Computed values

formula, symmetry, system, theory, remark, result
HgO2Rb2, "I4/mmm, No. 139", "biaxial ε∥ = -3%, (110) plane", PET-OMat-S+D3(BJ) (machine-learned potential), -, "strain energy per atom 10.78 meV/atom; average in-plane normal stress (+ tensile, − compressive) -2.537 GPa"
GeMg4Mn4Si3, "I4mm, No. 107", uniaxially strained by +1.5% along [110], HSE06, not the ground state; doubtful, strain energy per atom 1.261 meV/atom; axial stress under uniaxial loading (tensile positive) 1.454 GPa
rhombohedral germanium(II) telluride, -, under +2.25% shear between [0001] and [1-100], AM05, -, strain energy per atom 1.515 meV/atom; shear stress 0.826 GPa
BiK3O9Ta2, "P-3m1, No. 164", "biaxial ε∥ = +0.75%, (0001) plane", PBEsol, -, "strain energy per atom 1.408 meV/atom; average in-plane normal stress (+ tensile, − compressive) 2.261 GPa"
delta-AuSn, P63/mmc, +0.5% uniaxial strain along [11-20], HSE06, "doubtful: differences from other cells or methods may come from unequal k-meshes, smearings or other settings", strain energy per atom 0.138 meV/atom; axial stress under uniaxial loading (tensile positive) 0.394 GPa
AsLi2PZn2, "Cm, No. 8", uniaxially strained by +2.4% along [100], SevenNet-l3i5 (machine-learned potential), -, strain energy per atom 2.467 meV/atom; axial stress under uniaxial loading (tensile positive) 2.043 GPa
I3PZn3, "Pm, No. 6", uniaxially strained by -2.4% along [100], PET-OMat-S (machine-learned potential), -, strain energy per atom 3.050 meV/atom; axial stress under uniaxial loading (tensile positive) -1.318 GPa
Al3As2In4Sb5, "R3m, No. 160", uniaxially strained by +3% along [0001], HSE06, -, strain energy per atom 7.766 meV/atom; axial stress under uniaxial loading (tensile positive) 2.692 GPa
BiIn2LaTe4, "P2/m, No. 10", "biaxial ε∥ = +3.6%, (001) plane", r2SCAN, -, "strain energy per atom 12.78 meV/atom; average in-plane normal stress (+ tensile, − compressive) 1.558 GPa"
CdS2Te3Zn4, "R3m, No. 160", "biaxial ε∥ = -1.6%, (10-10) plane", MACE-MPA-0+D3(BJ) (machine-learned potential), -, "strain energy per atom 3.403 meV/atom; average in-plane normal stress (+ tensile, − compressive) -1.322 GPa"
CGe2Si5, "P3m1, No. 156", under +1.5% shear between [11-20] and [1-100], HSE06, -, strain energy per atom 0.801 meV/atom; shear stress 0.989 GPa
BrCl3CsMgRb, "I4mm, No. 107", "biaxial ε∥ = +2%, (001) plane", SCAN+rVV10, -, "strain energy per atom 3.353 meV/atom; average in-plane normal stress (+ tensile, − compressive) 0.933 GPa"
In2SSn, "I-42d, No. 122", "biaxial ε∥ = -1.5%, (001) plane", PBEsol, -, "strain energy per atom 2.112 meV/atom; average in-plane normal stress (+ tensile, − compressive) -0.751 GPa"
AuCl3CsK3, "Pm-3m, No. 221", "biaxial ε∥ = +3%, (111) plane", PET-OMat-S (machine-learned potential), -, "strain energy per atom 3.873 meV/atom; average in-plane normal stress (+ tensile, − compressive) 0.540 GPa"
AlGaMgSSeTe2, "P1, No. 1", "biaxial ε∥ = +1.5%, (010) plane", r2SCAN, -, "strain energy per atom 2.607 meV/atom; average in-plane normal stress (+ tensile, − compressive) 0.973 GPa"
Al3Ni5, "Cmmm, No. 65", "biaxial ε∥ = -1%, (100) plane", EAM (force field), -, "strain energy per atom 0.988 meV/atom; average in-plane normal stress (+ tensile, − compressive) -1.490 GPa"